monoclinic SrGe₂I₃Br₃ (space group Cm, #8) by hybrid DFT (HSE06) (remark: doubtful: it includes the strain energy of another functional's geometry) => energy of mixing ΔE_mix (reference states: SrGe₂Br₆ and SrGe₂I₆, both in space group C2/m) 4.177 meV atom⁻¹